{"compound": "hydroxyl-terminated MgO(111) with 13.1 bridging OH groups per square nanometer", "system": "surface Mg atom (bonded to 5 O, and to F of the adsorbate; 1.1 Å below the adsorbate-free surface's top heavy atom; one of 3 alike) beside reacted CF2 (split into CHFO (with OH from the slab, with no bond to the surface) and F (on Mg)), adsorbed at a surface density of 1.09 × 10¹⁴ per cm²", "method": "HSE06 ΔSCF on r2SCAN+rVV10 geometries", "remark": "its lab check passed, but had no case like this; its calibration, in a metal, may not carry over; other products may be lower", "Mg 2p3/2 binding energy (referenced to the vacuum level of the adsorbate-free surface, calibrated to one measured line) [eV]": 51.95}